First-principles data

crystal  space group  case  theory  remark  ¹⁷O A-tensor eigenvalue of smallest magnitude [MHz]  intermediate-magnitude principal value of the ¹⁷O hyperfine tensor [MHz]  principal component of A(¹⁷O) with the largest absolute value [MHz]  A_iso^core(¹⁷O) [MHz]
alpha-quartz SiO₂  P3₂21, #154  Cuᵢ-Al_Si, charge +1, spin 1/2, about C1 symmetry, nucleus: O with 1 Si at 1.64 Å, 1 Al at 1.81 Å and 1 Cu at 1.86 Å, 1.86 Å from the atom with the most spin  HSE06  -  -17.5  -17.6  -59.6  10.3
monoclinic HfO2  P21/c  C on O's site next to interstitial H, charge 0, spin 1/2, on the O site with 3 Hf at a mean 2.08 Å, about C1 symmetry, nucleus: O with 4 Hf at 2.16 to 2.28 Å, 2.88 Å from the atom with the most spin  HSE06  this charge is never the stable one  -6.95  -7.04  -17.1  2.44